Crystal & Space group & System & Theory & Remark & ΔH$_{f}$ [eV per atom] & expt. \\
\hline
Ca$_{3}$SnI$_{8}$ (calcium tin iodide) & P3m1, #156 & - & rev-vdW-DF2 & - & -1.68 & - \\
FeCoB$_{2}$ (iron cobalt boride) & I$\bar{4}$m2, #119 & - & SevenNet-l3i5 (machine-learned potential) & - & -0.40 & - \\
HfSnO$_{4}$ (hafnium tin oxide) & P$\bar{4}$m2, #115 & - & WC & - & -2.56 & - \\
Ge$_{3}$Si$_{3}$N$_{8}$ & R3, #146 & - & PET-OMAD-S (machine-learned potential) & - & -0.65 & - \\
MoAs & P63/mmc & - & MACE-MPA-0 (machine-learned potential) & - & -0.20 & - \\
trirutile-type NiTa$_{2}$O$_{6}$ & - & FM & revTPSS & doubtful: it includes the strain energy of another functional's geometry & -2.29 & - \\
Mg$_{4}$AlNbO$_{8}$ (magnesium aluminum niobium oxide) & I$\bar{4}$, #82 & - & MACE-MPA-0+D3(BJ) (machine-learned potential) & - & -2.83 & - \\
LaRu4P12 & Im-3 & - & PET-OMAD-S (machine-learned potential) & - & -0.76 & - \\
B$_8$MnMo & P2/m, No. 10 & - & LDA & doubtful: it includes the strain energy of another functional's geometry & -0.24 & - \\
tetragonal Mo$_{5}$Si$_{3}$ & I4/mcm, #140 & - & PET-OMat-S (machine-learned potential) & - & -0.40 & formation enthalpy -285 kJ/mol (298 K) \\
Cu$_{4}$SSe & Amm2, #38 & - & PBE & - & -0.08 & - \\
Na$_{4}$VTeO$_{6}$ & P$\bar{1}$, #2 & - & PBE+U & - & -1.97 & - \\
Sc$_{2}$BGe$_{2}$ & I4/mmm, #139 & - & revTPSS & - & -0.15 & - \\
CsCd13 & Fm-3c & - & PET-OMat-S (machine-learned potential) & - & -0.06 & - \\
GeSi$_{2}$O$_{6}$ & C222, #21 & - & r²SCAN & doubtful: it includes the strain energy of another functional's geometry & -2.60 & - \\
NaGaSSe & R3m, #160 & - & LDA & - & -0.84 & - \\